Calculated properties

AgGaSi3H2Br2Cl [C2/m] by a search for surface states (r²SCAN) → calculated extent of unoccupied surface states into the band gap 0.00 eV, calculated extension of filled surface states into the gap from the valence band edge 0.00 eV, calculated portion of the bandgap spanned by surface states 0.00 eV